First-principles data

BaBrI (No. 189) was studied in AM05, where its mean electron mass equals 0.55 electron masses.
Within TM, LaPdAuAg (No. 160) is found to have a density of states within about 0.2 eV of the Fermi level of 0.426 states/eV per atom and a mean Fermi velocity of 5.316 10⁵ m/s.
NdTe3 (Cmcm) was studied in HSE06+D3(BJ), where its theoretical band gap equals 0.00 eV.
Within r2SCAN, a neutral arsenic vacancy defect (site 1 of 2) in ordered GaP0.5As0.5 (No. 26) (32-atom cell, from the pure elements) is found to have a defect formation energy of 3.54 eV.
Within AM05, a neutral gallium vacancy defect in TiRhPdGa (No. 119) (32-atom cell, from the pure elements) (remark: doubtful: it includes the strain energy of another functional's geometry) is found to have a defect formation energy of 2.57 eV.
Within r2SCAN, the α-Sr2VO4(100) surface (7.6 Å film) is found to have a density of states within about 0.2 eV of the Fermi level of 0.153 states/eV per atom, a spin polarisation near the Fermi level of 100 % and a largest spin moment on one atom of 1.157 μB.
Within HISS, the (10-10) surface of HfMo2N3 (P6322) (13.0 Å film) is found to have a theoretical band gap of 0.00 eV.
the ordered Zr0.5Ti0.5PtSi(11-20) surface (No. 160) (6.3 Å film) was studied in r²SCAN+SOC (remark: doubtful: it includes the strain energy of another functional's geometry), where its surface energy equals 2.18 J/m².
Within PBEsol, a neutral Mn interstitial in SrMnTeO6 (P312) (27-atom cell, from the pure elements) is found to have a defect formation energy of 1.68 eV.
Neutral carbon in an interstitial position in Co2Pt2Ni3 (No. 12) (28-atom cell) was studied in r2SCAN, where its largest shift of a host atom equals 0.161 Å.
Within PET-OMAD-S (machine-learned potential), a neutral Ga vacancy (site 3 of 3) in Ga3Al3NAs5 (Pm) (24-atom cell, from the pure elements) is found to have a defect formation energy of 2.91 eV.
Within HSE12, the Na2ZnPH(100) surface (No. 11) (12.0 Å film) is found to have an electron affinity of 0.88 eV.